Task: estimate the r²SCAN+rVV10 result for the MgMnGa4Se8(102) surface [P-4] (terminated by MgGa2Se3 over Se, from the bulk band edges).
Answer: ionization energy 6.18 eV

Q: What does hybrid DFT (HSE06) give for the BaLaAgS3(130) surface [Cmcm] (terminated by Ag over BaS, from the bulk band edges)?
A: The ionization energy is 4.91 eV.

Task: estimate the hybrid DFT (HSE06) result for the lanthanum nickel manganite(111) surface [P21/c] (terminated by 2 O over 2 O and O, from the bulk band edges).
Answer: ionization energy 6.57 eV

Task: estimate the r²SCAN+U result for the Cs2KCoF6(001) surface [Immm] (terminated by half a plane of Cs over F, from the bulk band edges).
Answer: ionization energy 5.85 eV

Q: What does hybrid DFT (HSE06) give for the (112) surface of NaLi3(NH2)4 [I-4] (ending in LiH over LiH and NH2, from the bulk band edges)?
A: The ionization energy is 5.18 eV.

Q: What does DFT (r2SCAN) give for the (101) surface of CuAlSeS [I212121] (ending in S over Al, from the bulk band edges)?
A: The ionization energy is 5.74 eV.

Task: estimate the DFT (r2SCAN) result for the (10-12) surface of BaNb4O11 [P6322] (ending in O over O and 2 Nb, from the bulk band edges).
Answer: ionization energy 6.70 eV

Q: What does r²SCAN+rVV10 give for the BaSrMnSe3(001) surface [Pnma] (terminated by Sr over Se, from the bulk band edges)?
A: The ionization energy is 4.46 eV.

Q: What does r²SCAN+rVV10 give for the HgBeTe2(101) surface [I-42d] (terminated by half a plane of Te over Hg, from the bulk band edges)?
A: The ionization energy is 5.56 eV.

Q: What does DFT (r2SCAN) give for the (100) surface of VRhAs [Pnma] (ending in V over Rh, from the bulk band edges)?
A: The ionization energy is 3.86 eV.

Q: What does hybrid DFT (HSE06) give for the AgInSeS(110) surface [I212121] (terminated by AgInSe2 over S, from the bulk band edges)?
A: The ionization energy is 6.14 eV.

Task: estimate the r²SCAN+rVV10 result for the (22-1) surface of C12H16CaK2N12O16 [C2/m] (ending in HO (out of HON) over H (out of C2H2ON), CN (out of CHN), HO2, half a plane of K2C2, HON, H (out of CHN), C2HON (out of C2H2ON), N (out of HON) and CHON, from the bulk band edges).
Answer: ionization energy 6.69 eV

Task: estimate the r²SCAN+rVV10 result for the vacancy-ordered double perovskite rubidium hexabromopalladate(110) surface [Fm-3m] (terminated by 2 Br over Rb2PdBr2, from the bulk band edges).
Answer: ionization energy 6.79 eV

Task: estimate the hybrid DFT (HSE06) result for the C16H26Cu2N4O12(010) surface [P-1] (terminated by H over O (out of HO), 2 H, HO (out of H2O), 4 H (out of 6 H), C, HO (out of H2O) and H, from the bulk band edges).
Answer: ionization energy 6.65 eV

Q: What does hybrid DFT (HSE06) give for the rubidium ozonide(001) surface [P21/c] (terminated by O over O and Rb, from the bulk band edges)?
A: The ionization energy is 6.41 eV.

Task: estimate the hybrid DFT (HSE06) result for the AgVP2O7(001) surface [P21/c] (terminated by 2 O over P2O, 2 O and O, from the bulk band edges).
Answer: ionization energy 9.89 eV